DFT results

[r2SCAN+rVV10] TlSmGeS4 [P2_1/m, #11]: effective mass of electrons = 0.69 m0
[r2SCAN meta-GGA] BeGa2S4 [I-4]: effective mass of electrons = 0.51 m0
[r2SCAN+rVV10] Rb3Pm2AcTe6 [C2/m, #12]: effective mass of electrons = 0.51 m0
[r2SCAN meta-GGA] AuInGeS3 [Cmcm]: effective mass of electrons = 0.31 m0
[r2SCAN+U] MnP4O11 [P-1, #2]: effective mass of electrons = 0.55 m0
[r2SCAN+rVV10] Na3Sr3Bi2P [P-62m, #189]: effective mass of electrons = 0.14 m0
[r2SCAN+U] Ca2ScMoO6 [P21/c]: effective mass of electrons = 1.10 m0
[r2SCAN meta-GGA] Cd3O2 [Cc]: effective mass of electrons = 0.42 m0
[r2SCAN+rVV10] SrCu2F8 [C2/m, #12]: effective mass of electrons = 2.90 m0
[r2SCAN meta-GGA] Na3O(OH) [Ima2, #46]: effective mass of electrons = 0.44 m0
[r2SCAN+rVV10] C14H14Cl2CuN2O [P21]: effective mass of electrons = 17.00 m0
[r2SCAN meta-GGA] Na7PaO6 [R3, #146]: effective mass of electrons = 0.64 m0
[r2SCAN+rVV10] C11H14OS [P-1, #2]: effective mass of electrons = 6.40 m0
[r2SCAN+rVV10] C14H12F2N4O4 [Cc, #9]: effective mass of electrons = 23.00 m0
[r2SCAN meta-GGA] Ag2TeO5 [Cc]: effective mass of electrons = 2.90 m0
[r2SCAN+U] FeAsO4 [I-4, #82]: effective mass of electrons = 8.30 m0